Bi on Si's site next to Zn on Si's site in diamond cubic Si in Fd-3m (charge 0, spin 1/2, about Cs symmetry, nucleus: Si with 4 Si at 2.36 Å, 3.75 Å from the atom with the most spin, mean of 2 alike) was studied in r2SCAN on HSE06 geometries (remark: probably depends on the cell's size; the isotropic part lacks core polarization), where its isotropic ²⁹Si hyperfine coupling a equals -11.5 MHz and its axial ²⁹Si hyperfine coupling b (A∥ = a + 2b) equals -3.92 MHz.
A sulfur dopant on a silicon site in zincblende SiGe (an ordered alloy, charge +1, spin 1/2, about Td symmetry, nucleus: Si with 4 Ge at 2.40 to 2.41 Å, 5.97 Å from the atom with the most spin, mean of 12 alike) was studied in DD-PBE0 on HSE06 geometries (remark: the isotropic part lacks core polarization), where its isotropic ²⁹Si hyperfine coupling a equals -13.3 MHz and its axial ²⁹Si hyperfine coupling b (A∥ = a + 2b) equals -0.64 MHz.
The silicon–strontium complex (Si_Hf–Sr_Hf) in baddeleyite-type HfO2 (charge -1, spin 1/2, about C1 symmetry, nucleus: Si with 5 O at 1.67 to 1.84 Å, part of the defect, 3.0 Å from the atom with the most spin) was studied in DD-PBE0 on HSE06 geometries (remark: this charge is never the stable one; the isotropic part lacks core polarization), where its isotropic ²⁹Si hyperfine coupling a equals 18.9 MHz and its axial ²⁹Si hyperfine coupling b (A∥ = a + 2b) equals -0.50 MHz.
Within r2SCAN on HSE06 geometries, C on Si's site next to Ti on Si's site in β-Si3N4 in P63/m (charge -1, spin 1/2, about Cs symmetry, nucleus: Si with 4 N at 1.67 to 1.75 Å, 3.01 Å from the atom with the most spin, mean of 2 alike) (remark: the isotropic part lacks core polarization) is found to have an isotropic ²⁹Si hyperfine coupling a of -24.0 MHz and an axial ²⁹Si hyperfine coupling b (A∥ = a + 2b) of -1.61 MHz.